Computed values

germanium, substitutional Fe impurity, at the measured lattice, charge -2, spin 2, about D2d symmetry, nucleus: Ge with 1 Fe at 2.40 Å and 3 Ge at 2.44 to 2.45 Å, 2.4 Å from the atom with the most spin, mean of 4 alike / PBEsol on HSE06 geometries (remark: another electronic state than HSE06's) / atomic spin population (Voronoi partitioning): 0.043 electrons
C (Fd-3m), Be on C's site next to Ge on C's site, charge -1, spin 1/2, about C3v symmetry, nucleus: Ge with 3 C at 1.80 Å and 1 Be at 1.88 Å, part of the defect and with the most spin / DFT-HSE06 (remark: the isotropic part lacks core polarization) / isotropic ⁷³Ge hyperfine constant: -286 MHz / anisotropic ⁷³Ge hyperfine coupling constant b (A∥ = a + 2b): -26.4 MHz
TiN(001)/m-ZrO₂(010)/TiN(001) stack with 5.5 extra O atoms per nm², F on N's site (in the electrode's outer plane; nearest its centre are F at 0.0 Å, Ti at 2.2 Å and Ti at 2.3 Å) in a stack / PBEsol on r2SCAN geometries (remark: atoms' shifts narrowly missed their lab check; one small model of the interface) / defect-induced initial-state Ti 2p CLS of a single atom at 2.2 Å from the centre of the defect: -0.09 eV / defect-induced initial-state Ti 2p CLS of a single atom at 2.3 Å from the centre of the defect: -0.10 eV / mean initial-state Ti 2p core-level shift (CLS) in binding energy due to the defect for 2 atoms at 2.4 Å from its centre (lower in value of 2 inequivalent sets there): -0.21 eV / initial-state Ti 2p core-electron binding energy shift (ΔCEBE) induced by the defect on one atom lying 2.4 Å from its centre, the higher in value of 2 classes at that radius: 0.00 eV / defect-induced ΔE_B(O 1s) (initial state, one atom 2.8 Å from the defect center, lower of 2 distinct values there): -0.25 eV / initial-state O 1s core-electron binding energy shift (ΔCEBE) induced by the defect on one atom lying 2.8 Å from its centre, the higher in value of 2 classes at that radius: -0.06 eV
the reaction Mo(CH2CHCH2)4* → Mo(CH2CHCH2)3(CH2CHCH)* + H* on Mo(110) precovered with 9.1 NH per nm², 1.75 nm² cell / rev-vdW-DF2 (remark: the layer has a lower arrangement that the search missed; the layer rearranges into a higher form than its reference, and a lower one may exist; a lower path may have been missed) / d(C–H) at the transition state for the bond being cleaved: 1.54 Å / TS imaginary mode frequency with a frozen slab (absolute value): 1195 1/cm / Bader charge on the adsorbate in the transition state (net): -1.99 e / E_ZPE(TS) − E_ZPE(IS): -0.18 eV
elemental silicon, Pt–S defect pair (Pt_Si–S_Si), charge -1, spin 1/2, about Cs symmetry, nucleus: Pt with 4 Si at 2.35 to 2.79 Å and 1 S at 2.40 Å, part of the defect and with the most spin / DD-PBE0 on HSE06 geometries (remark: transition-metal guests' couplings missed their lab check; this charge is never the stable one; the orbital term is left out, and may be large) / anisotropic ¹⁹⁵Pt hyperfine coupling constant b (A∥ = a + 2b): 239 MHz
ScF₃(100) (6-fold coordinated site), reaction Sc* + 3 F* + 3 HBr(g) → Sc vacancy + ScBr3(g) + 3 HF(g) at a top Sc atom (originally bonded to 6 F), 1.62 nm² cell / rev-vdW-DF2//r2SCAN+rVV10 (remark: r2SCAN+rVV10 missed its lab check on which materials etch; includes a rearrangement of the surface; the vacancy's form may be peculiar to r2SCAN+rVV10) / overall reaction energy per atom removed: 4.81 eV
product complex of the gas-phase protolysis Rh(MeCp)(chd) + HBr → Rh(chd)Br + MeCpH, singlet; MeCpH: 1-methylcyclopentadiene, chd: 1,3-cyclohexadiene / PBE0-D3(BJ)//ωB97X-D3(BJ) (remark: not checked against measurements) / enthalpy change from the free reactants at 298 K: -39.0 kJ/mol
hydroxylated (101) face of α-cristobalite SiO₂ with 4.9 OH nm⁻² present as single silanols, band of the O-H stretch of weakly hydrogen-bonded OH bonded to Hf and Si (one mode per cell) at the reacting site after the step B-O-H* + Hf(NMe2)4 → B-O-Hf(NMe2)3* + HNMe2 (earlier: BCl3 binds at O-H and loses Cl as HCl, then H2O replaces the grafted group's Cl with OH, releasing HCl (twice)), 1.6 nm² cell / r2SCAN+rVV10 (remark: such values missed their lab check in r2SCAN+rVV10; the product may have lower forms) / harmonic normal-mode frequency: 3588 1/cm / harmonic frequency of the deuterated isotopologue (D replacing H): 2612 1/cm